compound & symmetry & case & method & remark & calculated minimum direct band gap [eV] & experiment \\
\hline
rhombohedral CsGeBr$_{3}$ & - & +1% (0001) biaxial strain & GW (G0W0@PBE) & - & 2.740 & - \\
H1 O1 Y1 & Fddd & - & HSE06 & - & 3.712 & - \\
Cl4 Ti1 & P2/c & keeping the ZrCl$_{4}$ lattice & LDA & - & 2.392 & - \\
S1 Se7 Sn1 Zr3 & P3m1 & - & PBE+D3(BJ) & - & 0.854 & - \\
α-PbSnF$_{4}$ & P4/nmm & - & rVV10 & - & 3.336 & PbSnF4 (fluorite, Fm-3m): band gap 3.5 eV (quenched to room temperature) \\
B1 In1 N2 & P3m1 & at p = 6 GPa & GLLB-SC & - & 1.565 & - \\
chalcopyrite LiAlTe$_{2}$ & - & - & HSE06 & - & 3.183 & - \\
γ-GeTe & - & - & r²SCAN & - & 0.259 & - \\
Cs1 Ga1 O2 & Fd$\bar{3}$m & at p = 5 GPa & WC & - & 2.984 & - \\
SnAs2S4 & Pnma & - & HSE06 & - & 1.324 & - \\
Ge1 N8 Si4 Sn1 & Pm & uniaxial strain ε = -1.2% along [100] & HSE06@PBE & - & 4.178 & - \\
S1 Te1 W1 & P$\bar{6}$m2 & - & optB86b-vdW & doubtful: the gap is so narrow that the bands may be crossed or inverted & 0.163 & - \\